Computed values

- PbZrO$_3$ in Amm2, no. 38: PBE ΔE$_f$ -2.5 eV atom⁻¹
- HfTaC$_2$ in P4/mmm, no. 123: rSCAN (remark: doubtful: it includes the strain energy of another functional's geometry) ΔE$_f$ -1.0 eV atom⁻¹
- Nb2Ge3C5 in R3m: PBEsol ΔE$_f$ 0.4 eV atom⁻¹
- CaMgS$_2$ in P4/mmm, no. 123: PBEsol ΔE$_f$ -1.8 eV atom⁻¹
- HfTaCSn in P3m1, no. 156: PBEsol ΔE$_f$ 0.6 eV atom⁻¹
- KFeHf$_2$O$_6$ in Amm2, no. 38: TPSS (remark: doubtful: it includes the strain energy of another functional's geometry) ΔE$_f$ -2.5 eV atom⁻¹
- Sn2SSe2Te in P3m1: PBE+D3(BJ) ΔE$_f$ -0.2 eV atom⁻¹
- YScAlN$_3$ in Cm, no. 8: PBE (remark: doubtful: it includes the strain energy of another functional's geometry) ΔE$_f$ -1.5 eV atom⁻¹
- Nb$_2$HfN$_3$ in C2/m, no. 12: PET-MAD-S 1.6 (machine-learned potential) ΔE$_f$ -1.4 eV atom⁻¹
- TaMoN2 in Imm2: PBEsol (remark: doubtful: it includes the strain energy of another functional's geometry) ΔE$_f$ -1.0 eV atom⁻¹
- CuGa$_5$Te$_8$ in P-42m, no. 111: LDA (remark: doubtful: it includes the strain energy of another functional's geometry) ΔE$_f$ -0.2 eV atom⁻¹
- GaAl$_2$P$_2$Sb in P3m1, no. 156: PBEsol+D3(BJ) ΔE$_f$ -0.2 eV atom⁻¹